With LAK on r2SCAN geometries, we obtain for an O atom (bonded to 2 In and 1 Zn; 2.88 Å from the defect) at interstitial H (charge -1; as H on metal; nearest metals In at 1.8 Å, Zn at 2.1 Å, In at 2.8 Å, Ga at 3.1 Å and Zn at 3.3 Å) in amorphous InGaZnO4 quenched at 270 K/ps (remark: such values missed their lab check; a learned potential made the glass; usually not the lowest form at this charge; includes a lasting rearrangement of the glass) a NQCC C_Q for ¹⁷O of 4.48 MHz.